Calculated properties

Formula  Case  Theory  Remark  Result
conversion of adsorbed Rh(acac)(CO)2 into Rh(CH3C(O)CHC(CH2)O)(CO)2* and H* on Rh(211) pre-covered with 4.5 Si atoms nm⁻²  1.78 nm² cell, acac: acetylacetonate  optB88-vdW//rev-vdW-DF2  the same calculation in rev-vdW-DF2 missed its lab check on clean surfaces' barriers  E_TS − E_IS, with the adsorbed reactant as initial state 0.71 eV; saddle-point energy with respect to the gaseous reactant -2.73 eV; transition-state destabilization relative to the clean surface, both energies referenced to the gas (positive = less stable) 0.67 eV
reaction Al(CH3)3* → Al(CH3)2* + CH3* on Al-terminated RuAl(100) precovered with 2.5 Me-amd per nm²  1.61 nm² cell, Me-amd: N,N'-dimethylacetamidinate  RPBE//rev-vdW-DF2  the layer rearranges into a higher form than its reference, and a lower one may exist; the reactant is unbound in this method, so this means little  E_TS − E_IS, with the adsorbed reactant as initial state 0.89 eV
the reaction Ir(EtCp)(cod)* → Ir(cod)* + (EtCp)* on Ir(111) precovered with 3.7 CO per nm²  1.61 nm² cell, cod: 1,5-cyclooctadiene  r2SCAN+rVV10//rev-vdW-DF2  the same calculation in rev-vdW-DF2 missed its lab check on clean surfaces' barriers; the barrier may be too high, as the path starts above the reactants' lowest state; DFT didn't follow the whole path  E_TS − E_IS, with the adsorbed reactant as initial state 1.22 eV
reaction Ru(tmm)(CO)3* → Ru(tmm)(CO)2* + CO* on Ru(10-15) precovered with 8.9 CO per nm²  1.69 nm² cell, tmm: trimethylenemethane  rev-vdW-DF2  this method missed its lab check on clean surfaces' barriers; an adsorbed state may be short-lived  E_TS − E_IS, with the adsorbed reactant as initial state 0.13 eV
reaction MoCp(CO)2(NO)* → MoCp(CO)2* + NO* on Mo(321) precovered with 10.8 NH per nm²  slab cell with a surface area of 1.67 nm²  optB88-vdW//rev-vdW-DF2  the same calculation in rev-vdW-DF2 missed its lab check on clean surfaces' barriers; the surface itself rearranges; an adsorbed state may be short-lived; it may split as it lands; the barrier may be far too high, as the path may not begin at the reactant's lowest pose; only an estimate, as no saddle converged  E_TS − E_IS, with the adsorbed reactant as initial state 1.26 eV
the reaction Ni(CH2CHCH2)* → Ni(CH2CHCH)* + H* on Al-terminated NiAl(100)  -  RPBE//rev-vdW-DF2  -  E_TS − E_IS, with the adsorbed reactant as initial state 0.93 eV
bond scission in MoBr4* giving MoBr3* + Br* on Si-terminated tetragonal MoSi2(112) after adsorption of an additional 16.9 Si atoms nm⁻²  slab cell with a surface area of 1.24 nm²  optB88-vdW//rev-vdW-DF2  the same calculation in rev-vdW-DF2 missed its lab check on clean surfaces' barriers; the surface itself rearranges; the layer rearranges into a lower form than its reference; an adsorbed state may be short-lived; the layer has a lower arrangement that the search missed; the saddle has no imaginary mode on a rigid slab; counts from the reactant's rearranged layer  E_TS − E_IS, with the adsorbed reactant as initial state 0.17 eV
the reaction Hf(NH2)I3* → Hf(NH)I3* + H* on Hf/N-terminated HfN(100)  -  optB88-vdW//rev-vdW-DF2  the same calculation in rev-vdW-DF2 missed its lab check  E_TS − E_IS, with the adsorbed reactant as initial state 1.34 eV
the reaction Ta(NH2)Cp(CO)3* → TaCp(CO)3* + NH2* on N-terminated ε-TaN(10-11)  -  RPBE//rev-vdW-DF2  the top lies below the separated reactants or products  E_TS − E_IS, with the adsorbed reactant as initial state -0.02 eV
the reaction Hf(N(CH3)2)3(Cp)* → Hf(cyclo[CCHCHCHCH])(N(CH3)2)3* + H* on Si-terminated HfSi(210) (axes b < c < a)  -  optB88-vdW//rev-vdW-DF2  the same calculation in rev-vdW-DF2 missed its lab check  E_TS − E_IS, with the adsorbed reactant as initial state 0.81 eV; saddle-point energy with respect to the gaseous reactant -0.95 eV